Simulation summary

Compound; Space group; Functional; Remark; Formation energy [eV/atom]
Cd2Hg2Mg3ZnSe8; Cm; DFT (LDA); doubtful: it includes the strain energy of another functional's geometry; -0.71
W3Ge2Si4; C2/m; DFT-PBEsol; -; -0.29